Simulation summary

According to SCAN, Sn2HfSiO6 in R3 (-3% biaxial strain in the (0001) plane) has a calculated smallest valence-to-conduction band gap at the same k-point of 3.572 eV.

At the TM level, In₂AlZn₃Y₃La₃ in Imm2, orthorhombic shows a density of electronic states g(E) within roughly 0.4 eV on either side of the Fermi level of 0.760 states/eV per atom.

According to r2SCAN+D3(BJ), BAl3P3As in P3m1 has a formation enthalpy of -0.39 eV/atom.

At the HSE06 hybrid DFT level, In₅Ti₃ in Pmmm, orthorhombic shows a formation enthalpy of -0.15 eV/atom.

At the r2SCAN meta-GGA level, ordered In₀.₂₅Al₀.₇₅P in Pmm2, orthorhombic (remark: without LO-TO splitting) shows a maximum zone-center phonon frequency (no LO-TO splitting) of 443 cm^-1.

According to DFT (PBEsol), ZnCaBaP₂ in Cmc2₁, orthorhombic has a S-wave velocity of the polycrystalline material of 2.811 km s⁻¹ and a Debye temperature derived from elastic moduli of 321.9 K.

At the r2SCAN meta-GGA level, AgCuGa2Te3S in Cm (+1.5% biaxial strain in the (001) plane) (remark: without LO-TO splitting) shows a maximum zone-center phonon frequency (no LO-TO splitting) of 294 cm^-1.

According to DFT (PBEsol), InLi₂AsS₄ in I-42m, tetragonal has a c13 of 14.25 GPa, a c33 of 34.54 GPa, a c44 of 14.97 GPa, a Voigt-Reuss-Hill Poisson ratio ν_VRH of 0.259, an isotropic aggregate VP of 3.847 km s⁻¹ and a S-wave velocity of the polycrystalline material of 2.194 km s⁻¹.

According to PBEsol+D4, Al₂AuNaSe₄ in I-4, tetragonal has a harmonic average of the effective mass of holes over crystal directions of 1.298 m_e and a largest normal-mode wavenumber at the simulation cell's Brillouin-zone center of 365.3 cm^-1.

At the HSE06 hybrid DFT level, Pb4S2SeTe in I-42m shows a calculated smallest valence-to-conduction band gap at the same k-point of 1.172 eV.

According to EV93, MgCu2SiS2Se2 in C2 has an average high-frequency dielectric constant of 6.670 and a directionally averaged long-wavelength refractive index of 2.583.

According to DFT (PBEsol), NbCoNiAl in F-43m (at 1.5 GPa) has a cell volume per atom of 12.8 A^3/atom.

At the AM05 level, RuNiSrGe₂ in I-4m2, tetragonal (+3% biaxial strain in the (001) plane) shows a calculated E_gap of 0.00 eV.

At the DFT (PBEsol) level, Ca5VO6 in C2/m (remark: not the ground state) shows a largest local spin magnetic moment μ_spin of 2.244 μ_B.

According to SCAN, In2PTe in P4/mmm has a density of electronic states g(E) within roughly 0.4 eV on either side of the Fermi level of 0.261 states/eV per atom.

According to HSE06 hybrid DFT, Ta2NbNi in P4/mmm has a min. optical phonon freq. at Γ (imag. as negative) of 93.07 cm^-1.

According to DFT-LDA, BaCuGe in P63/mmc has a density of electronic states g(E) within roughly 0.2 eV on either side of the Fermi level of 0.705 states/eV per atom.

According to PET-OMat-S (machine-learned potential), Ga₃NiRu₂Zr₃ in P-62m, hexagonal has a c44 of 73.60 GPa, a Voigt-Reuss-Hill Poisson ratio ν_VRH of 0.328, an isotropic aggregate VP of 5.147 km s⁻¹, a S-wave velocity of the polycrystalline material of 2.607 km s⁻¹ and a Debye temperature derived from elastic moduli of 340.2 K.

At the PET-MAD-S 1.6 (machine-learned potential) level, Zn₂LaSrSb₂ in P-3m1, trigonal shows a min. optical phonon freq. at Γ (imag. as negative) of 69.51 cm^-1.

According to HSE06 hybrid DFT, TaPb₂ScO₆ in Amm2, orthorhombic has a calculated E_gap of 3.91 eV.

At the DFT-LDA level, PtTiS₃Se in P3m1, trigonal shows a density of electronic states g(E) within roughly 0.2 eV on either side of the Fermi level of 0.808 states/eV per atom and a largest local spin magnetic moment μ_spin of 0.000 μ_B.

According to DFT-LDA, VCu₃S₄ in P-43m, cubic has a density of electronic states g(E) within roughly 0.2 eV on either side of the Fermi level of 0.208 states/eV per atom.

At the r2SCAN meta-GGA level, Ba2TlNbO6 in I4/m (remark: without LO-TO splitting) shows a maximum zone-center phonon frequency (no LO-TO splitting) of 769 cm^-1.

According to vdW-DF-cx, Zn₂MgF₆ in P-31m, trigonal has a CBM effective mass of 0.48 m_e.

According to HSE06 hybrid DFT, Cu2Al in I4/mmm (remark: without LO-TO splitting) has a maximum zone-center phonon frequency (no LO-TO splitting) of 273 cm^-1.

At the rigid-ion Morse (force field) level, SnLi₂O₃ in Cmmm, orthorhombic (+2.4% uniaxial strain along [100], other dimensions held) (remark: without LO-TO splitting) shows a maximum zone-center phonon frequency (no LO-TO splitting) of 731 cm^-1.

At the HSE06 hybrid DFT level, Na₃AsS₄ in Pmn2₁, orthorhombic shows a CBM effective mass of 0.57 m_e.

At the HSE12 level, Ga₇Ag in Fm-3m, cubic shows a min. optical phonon freq. at Γ (imag. as negative) of 24.73 cm^-1.

According to r2SCAN meta-GGA, GaFe₃Si₂ in P6/mmm, hexagonal (-1.6% biaxial strain in the (0001) plane) has a net spin moment of 0.00 μB/atom.

At the SevenNet-l3i5 (machine-learned potential) level, Sr2TiGaN in P4/mmm shows a formation enthalpy of -0.49 eV/atom.

According to WC, ZnNi₄Sc in F-43m, cubic has a formation enthalpy of -0.43 eV/atom.

According to PET-OMAD-S (machine-learned potential), Mg2Cd2Se3Te in Cm has a min. optical phonon freq. at Γ (imag. as negative) of 44.46 cm^-1.